Simulation summary

monoclinic Y₆Sb₅S (C2/m, monoclinic) by PET-MAD-S 1.6 (machine-learned potential) => E_form -1.54 eV atom⁻¹